Calculated properties

PET-OMat-S (machine-learned potential) run on tetragonal SnHg3S2Te2 (space group #123) finished: V/N = 26.6 Å³/atom
DFT-PBE run on orthorhombic TiZrSi4 (space group #38) finished: density of states within about 0.2 eV of the Fermi energy = 0.228 states/eV per atom
DFT-PBE run on B2 nickel monoaluminide finished: density of states within about 0.2 eV of the Fermi energy = 0.427 states/eV per atom, ⟨v_F⟩ = 6.887 10⁵ m/s
DFT-PBEsol run on rhombohedral Ni3CoSi4 (space group #146), under biaxial strain of -0.5% in the (0001) plane finished: density of states within about 0.2 eV of the Fermi energy = 0.270 states/eV per atom, strain energy = 0.602 meV per atom, avg. in-plane stress (+ = tension) = -1.717 GPa